Ba5 S1 Se4 (Immm), (010)-oriented surface, terminated by Ba5 S1 Se4 over Ba5 S1 Se4, from the bulk band edges
functional: HSE
E_vac − E_CBM: 2.0 eV

S3 Sb8 Se9 (P-1), (012)-oriented surface, terminated by SeS over 4 Sb, from the bulk band edges
functional: r²SCAN+rVV10
E_vac − E_CBM: 4.2 eV

Mo1 O5 Si1 Sr1 (C2/c), (110)-oriented surface, terminated by SiO over O, from the bulk band edges
functional: r²SCAN+U
E_vac − E_CBM: 5.5 eV

Ge1 Ni3 S4 (C2), (100)-oriented surface, terminated by NiGe over S, from the bulk band edges
functional: r²SCAN
E_vac − E_CBM: 4.5 eV

Co(OH)2 (C2/m), (001) surface, ending in H over O, from the bulk band edges
functional: r²SCAN+U+rVV10
E_vac − E_CBM: 0.1 eV

Ca1 Co1 F7 Sr1 (Pnma), (100)-oriented surface, terminated by F over CaF4, from the bulk band edges
functional: r²SCAN+U
E_vac − E_CBM: 5.9 eV

Mg1 O8 Zn7 (P3m1), (21-30)-oriented surface, terminated by MgZnO2 over Zn2O2, from the bulk band edges
functional: HSE
E_vac − E_CBM: 4.0 eV

AgCuAl2Se4 (I-42m), (001) surface, ending in Cu (out of AgCu) over 2 Se, from the bulk band edges
functional: r²SCAN
E_vac − E_CBM: 3.8 eV

Ag2 O8 Pd1 S2 (P-1), (011)-oriented surface, terminated by Ag over O, from the bulk band edges
functional: r²SCAN
E_vac − E_CBM: 4.4 eV

Al1 S5 Sr2 Y1 (Cmc21), (010)-oriented surface, terminated by S over S, from the bulk band edges
functional: HSE
E_vac − E_CBM: 4.2 eV

C14H8AgN5 (C2/c), (11-1)-oriented surface, terminated by 2 H over 2 C, from the bulk band edges
functional: r²SCAN+rVV10
E_vac − E_CBM: 3.3 eV

tuite (Ca3(PO4)2), (0001)-oriented surface, terminated by Ca over 3 O, from the bulk band edges
functional: HSE
E_vac − E_CBM: -1.9 eV

O3 Sn1 Sr1 (Imma), (011)-oriented surface, terminated by a half layer of O over Sn, from the bulk band edges
functional: HSE
E_vac − E_CBM: 4.8 eV

In3 Ru1 (P42/mnm), (001)-oriented surface, terminated by a half layer of In over In, from the bulk band edges
functional: HSE
E_vac − E_CBM: 3.4 eV

Al2 S4 Sr1 (Fddd), (001)-oriented surface, terminated by a half layer of Sr over S, from the bulk band edges
functional: r²SCAN
E_vac − E_CBM: 0.6 eV

La2CuO4 (Cmce), (010) surface, ending in O over La, from the bulk band edges
functional: r²SCAN
E_vac − E_CBM: 3.1 eV

Al1 Ba2 O6 Sb1 (Fm-3m), (100)-oriented surface, terminated by AlSbO4 over Ba2O2, from the bulk band edges
functional: r²SCAN
E_vac − E_CBM: 4.3 eV

CaTiO3 (Cmcm), (001) surface, ending in Ca2O2 over O, from the bulk band edges
functional: HSE
E_vac − E_CBM: 1.3 eV

Bi1 I1 O3 Te1 (P21/c), (100)-oriented surface, terminated by I over Te, from the bulk band edges
functional: r²SCAN+rVV10
E_vac − E_CBM: 3.8 eV

F6 Mg1 Mn1 Zn1 (P-31c), (10-11)-oriented surface, terminated by F over F, Mn and Zn, from the bulk band edges
functional: r²SCAN+U
E_vac − E_CBM: 2.7 eV

C22H24CuN4O4 (P-1), (010)-oriented surface, terminated by H (out of C2H) over CH2, 2 C (out of C2H) and H, from the bulk band edges
functional: r²SCAN+rVV10
E_vac − E_CBM: 3.3 eV

Ba2ZnTeO6 (Fm-3m), (111) surface, ending in half a plane of Zn over BaO3, from the bulk band edges
functional: r²SCAN
E_vac − E_CBM: 3.5 eV

Sr3BCNCl2 (Pnma), (201) surface, ending in SrCl (out of Sr2CCl) over N, SrB, SrC (out of Sr2CCl) and CCl, from the bulk band edges
functional: r²SCAN
E_vac − E_CBM: 0.8 eV

alpha-B6O, (10-11)-oriented surface, terminated by O over 2 B, from the bulk band edges
functional: r²SCAN
E_vac − E_CBM: 4.2 eV